Calculated properties

formula & space group & system & theory & remark & result \\
\hline
CdZnSiO4 & Cm & Au substituting for Zn (3-fold site), 1 in 4 & GGA-PBEsol & - & theoretical gap between filled and empty levels 0.000 eV \\
Au7Ag5 & C2/m & - & HSE06 & - & theoretical band gap 0.0 eV \\
HfTaV$_{2}$Ge$_{2}$ & #99 & neutral Ta vacancy, periodic cell with 24 atoms & r²SCAN & - & mean outward shift of the defect site's first shell of neighbours -0.073 Å; largest shift of a host atom 0.093 Å \\
Ti$_{2}$NiAu (110) & #99 & film thickness 11.1 Å & r²SCAN & - & work function 4.4 eV \\
Hf$_{4}$FeZn & #123 & - & HSE06 & doubtful: a missing or small moment may come from starting with too little spin, or none & density of states within about 0.4 eV of the Fermi level 0.502 states/eV per atom \\
chalcopyrite silver aluminum telluride & - & Cr atom occupying an Al lattice site, 1 in every 10 substituted & PBEsol+SOC & - & net spin moment of the cell 3.045 μB; largest spin moment on one atom 3.292 μB; largest orbital moment on one atom, in size 0.042 μB \\
Nb$_{2}$Au & #129 & - & r2SCAN+rVV10 & - & theoretical band gap 0.0 eV \\
Hf$_{5}$Te$_{8}$ & #12 & neutral Hf vacancy (site 1 of 3), periodic cell with 26 atoms & r²SCAN & - & mean outward shift of the defect site's first shell of neighbours -0.040 Å; largest shift of a host atom 0.136 Å \\
TiTaZnC & - & thin film exposing the (11$\bar{2}$0) face, around 9 Å in thickness, indices relative to the ordered structure's axes, outermost Ti exchanged for Al & HSE12s+SOC & - & work function 4.1 eV \\
La$_{5}$Ir$_{2}$Zn$_{5}$ (100) & #12 & film thickness 17.2 Å & MS-PBEl & doubtful: it includes the strain energy of another functional's geometry & surface energy 0.9 J/m2 \\
Pt$_{2}$NiGa & #123 & Sn atom occupying a Ga lattice site, 1 in every 8 substituted & optB86b-vdW & doubtful: the cells may be in different spin or electronic states, so their differences needn't come from the stated change & net spin moment of the cell 4.371 μB \\
MgHgS$_{2}$ (010) & #33 & film thickness 12.2 Å & AM05 & - & electron affinity 4.0 eV \\